DFT results

Ti6FeZn2 (P-62m); r²SCAN; partial DOS of Ti 3d states at EF per eV and Ti atom 1.36; partial DOS of Fe 3d states at EF per eV and Fe atom 0.66; partial DOS of Zn 3d states at EF per eV and Zn atom 0.032
Cu2AgAl (Pmmn); r²SCAN; partial DOS of Cu 3d states at EF per eV and Cu atom 0.10; partial DOS of Ag 4d states at EF per eV and Ag atom 0.066; partial DOS of Al 3p states at EF per eV and Al atom 0.46
CaYCu (I4mm); r²SCAN; partial DOS of Ca 3d states at EF per eV and Ca atom 0.55; partial DOS of Y 4d states at EF per eV and Y atom 0.98; partial DOS of Cu 3d states at EF per eV and Cu atom 0.091
Sc2Mg2Hf3 (Cmmm); r²SCAN; partial DOS of Sc 3d states at EF per eV and Sc atom 1.59; partial DOS of Hf 5d states at EF per eV and Hf atom 0.96
Sr3Ni3Ga4 (R3m); r²SCAN; partial DOS of Sr 4d states at EF per eV and Sr atom 0.18; partial DOS of Ni 3d states at EF per eV and Ni atom 0.26; partial DOS of Ga 4s states at EF per eV and Ga atom 0.021; partial DOS of Ga 4p states at EF per eV and Ga atom 0.22
Zr3AuP (Cmcm); r²SCAN; partial DOS of Zr 4d states at EF per eV and Zr atom 1.10; partial DOS of Au 5d states at EF per eV and Au atom 0.19; partial DOS of P 3p states at EF per eV and P atom 0.066
L12 ZrPt3 (Pm-3m); r²SCAN; partial DOS of Zr 4d states at EF per eV and Zr atom 0.22; partial DOS of Pt 5d states at EF per eV and Pt atom 0.031
Ta6Mo2Os (C2/m); r²SCAN; partial DOS of Ta 5d states at EF per eV and Ta atom 0.37; partial DOS of Mo 4d states at EF per eV and Mo atom 0.31; partial DOS of Os 5d states at EF per eV and Os atom 0.19
Zr2TeSe (P4mm); r²SCAN; partial DOS of Zr 4d states at EF per eV and Zr atom 0.98; partial DOS of Te 5s states at EF per eV and Te atom 0.006; partial DOS of Te 5p states at EF per eV and Te atom 0.090; partial DOS of Se 4p states at EF per eV and Se atom 0.052
Sc2Co3Ni (R-3m); r²SCAN; partial DOS of Sc 3d states at EF per eV and Sc atom 0.29; partial DOS of Co 3d states at EF per eV and Co atom 0.39; partial DOS of Ni 3d states at EF per eV and Ni atom 0.31
La2Au4Ge3Bi (P-4m2); r²SCAN; partial DOS of Bi 6p states at EF per eV and Bi atom 0.31
LaScZn2 (P4/mmm); r²SCAN; partial DOS of La 5d states at EF per eV and La atom 1.22; partial DOS of La 4f states at EF per eV and La atom 0.13; partial DOS of Sc 3d states at EF per eV and Sc atom 1.06; partial DOS of Zn 3d states at EF per eV and Zn atom 0.015
Ba3Zn3Al (Cmcm); r²SCAN; partial DOS of Ba 5d states at EF per eV and Ba atom 0.73; partial DOS of Zn 3d states at EF per eV and Zn atom 0.006; partial DOS of Al 3p states at EF per eV and Al atom 0.45
YAu4Ga (P2/m); r²SCAN; partial DOS of Y 4d states at EF per eV and Y atom 0.56; partial DOS of Au 5d states at EF per eV and Au atom 0.067; partial DOS of Ga 4s states at EF per eV and Ga atom 0.17; partial DOS of Ga 4p states at EF per eV and Ga atom 0.29
Mg4NiAg (P4/mmm); r²SCAN; partial DOS of Ni 3d states at EF per eV and Ni atom 0.67; partial DOS of Ag 4d states at EF per eV and Ag atom 0.028
Ag3Au8In2 (Cmmm); r²SCAN; partial DOS of Ag 4d states at EF per eV and Ag atom 0.036; partial DOS of Au 5d states at EF per eV and Au atom 0.079; partial DOS of In 5s states at EF per eV and In atom 0.11; partial DOS of In 5p states at EF per eV and In atom 0.54